First-principles data

crystal; system; functional; mean W–Cl bond distance [Å]; ⟨r(W–O_oxo)⟩ [Å]; average W–OH bond length [Å]; mean tungsten–oxygen distance for inner-sphere water ligands [Å]; count of donated hydrogen bonds to outer-sphere water; total number of HBs accepted from the outer solvating waters
aqueous [WOCl(OH)3(H2O)]⁻; octahedral, doublet; B3LYP-D4/C-PCM with 12 explicit outer waters; 2.502; 1.735; 1.991; 2.360; 4; 8